1. AgBiGe2S6 [C2/c]: HSE06 calculated Eg (direct) 1.94 eV, calculated band gap in the presence of spin-orbit coupling 1.61 eV, calculated SOC-corrected minimum direct gap 1.68 eV
2. RhIrPt6 [C2/m]: r2SCAN Rh 4d orbital occupancy per atom 8.2, mean energy of the filled rhodium 4d states measured from the Fermi level -2.74 eV, Ir 5d orbital occupancy per atom 7.9, mean energy of the filled iridium 5d states measured from the Fermi level -3.29 eV, Pt 5d orbital occupancy per atom 8.9, mean energy of the filled platinum 5d states measured from the Fermi level -3.67 eV
3. GaMo2O8Tl [P-3m1, #164]: r2SCAN + spin-orbit coupling valence-band spin splitting 0.00 meV, spin-splitting parameter α of the valence band 0.00 eV Å, energy separation of the spin-split conduction bands 0.00 meV, k-linear conduction-band spin-splitting coefficient 0.00 eV Å
4. Cu2O24P6SbTi3 [R3, #146]: HSE06 size of the largest magnetic moment inside any titanium atomic sphere 0.70 μ_B
5. Co2PtSi4 [R-3m, #166]: r2SCAN (remark: metallic, and in good metals electrons carry most of the heat) bulk/shear modulus ratio 2.59, longitudinal sound velocity 6.21 km s⁻¹, speed of sound (transverse waves) 3.13 km s⁻¹, mean sound speed 3.51 km s⁻¹, Debye temperature 441 K, minimum lattice thermal conductivity 1.2 W/(m·K)
6. tetragonal CrF3Rb perovskite [I4/mcm, #140]: r2SCAN+U mh* (ab plane) 4.8 mₑ, hole mass parallel to the c-axis 26 mₑ
7. C20H22Mo2N2O8 [P-1, #2]: r2SCAN+rVV10 slope of Eg versus pressure 34.1 meV/GPa, calculated volumetric deformation potential of the energy gap -0.44 eV, calculated dE_g^dir/d ln V -0.55 eV, bulk modulus under hydrostatic loading 12.8 GPa
8. Se8SnZr4 [R-3m, #166]: r2SCAN+rVV10 cell volume per atom 26.3 Å³ per atom
9. AuScTe2 [Amm2, #38]: r2SCAN+rVV10 Sc-site Vzz 1.42 ×10²¹ V/m², (Vxx − Vyy)/Vzz at the Sc site 0.28, abs(CQ) for Sc 7.57 MHz, max. NQR freq. (Sc) 1.61 MHz
10. CrO6V2 [P-1, #2]: HSE06 size of the largest magnetic moment inside any chromium atomic sphere 2.41 μ_B, size of the largest magnetic moment inside any vanadium atomic sphere 0.72 μ_B
11. ordered SrSe0.75S0.25 [P2/c, #13]: r2SCAN+rVV10 slope of Eg versus pressure -43.5 meV/GPa, calculated volumetric deformation potential of the energy gap 2.11 eV, calculated dE_g^dir/d ln V 2.11 eV, bulk modulus under hydrostatic loading 48.5 GPa
12. BaMoO6U [C2/c, #15]: HSE06 calculated E_gap 1.80 eV
13. CaPd2Zn3 [Cmcm, #63]: r2SCAN cell volume per atom 18.0 Å³ per atom
14. Al2AuCu2 [C2/m, #12]: r2SCAN absorption cross section per particle volume (C_abs/V) for a small sphere immersed in water, 400 to 700 nm 14 μm²/μm³, absorption cross section per particle volume (C_abs/V) for a small sphere immersed in water, 700 to 1350 nm 3.7 μm²/μm³
15. Ca2Mg2N4Pu [C2/m, #12]: r2SCAN cell volume per atom 15.2 Å³ per atom
16. GaMg3Rh2Y3 [P-62m, #189]: r2SCAN (remark: metallic, and in good metals electrons carry most of the heat) bulk/shear modulus ratio 3.10, longitudinal sound velocity 4.51 km s⁻¹, speed of sound (transverse waves) 2.14 km s⁻¹, mean sound speed 2.41 km s⁻¹, Debye temperature 259 K, minimum lattice thermal conductivity 0.64 W/(m·K)